VCrSe2 (C2/m), -2.4% uniaxial strain along [010] by PBE → longest distance from Cr to its first shell of neighbours 3.032 Å, mean transverse strain 0.760 %
CoCrO4 (Cmcm), +1.6% biaxial strain in the (010) plane by PBE → longest distance from Cr to its first shell of neighbours 1.724 Å, strain normal to the (010) plane -1.278 %
Cr3Mo (#65), +2% uniaxial strain parallel to [010] by PBEsol → longest distance from Cr to its first shell of neighbours 3.006 Å, mean transverse strain -0.585 %
Ga4Cr (#12), -2% (001) biaxial strain by PBE → longest distance from Cr to its first shell of neighbours 3.034 Å, strain normal to the (001) plane 1.600 %
NbCr2RuCN (Pm), +1% biaxial strain in the (001) plane by PBE → longest distance from Cr to its first shell of neighbours 1.972 Å, strain normal to the (001) plane -0.709 %
Cr5Te8 (#12), +2% (001) biaxial strain by LDA → longest distance from Cr to its first shell of neighbours 2.826 Å, strain normal to the (001) plane -1.328 %
V3CrO8 (Cmmm), +1.5% biaxial strain in the (001) plane by PBEsol → longest distance from Cr to its first shell of neighbours 1.945 Å, strain normal to the (001) plane -1.146 %
MoCrSe6 (Pm), at 1.5 GPa by rVV10 → longest distance from Cr to its first shell of neighbours 2.322 Å, change in volume -7.630 %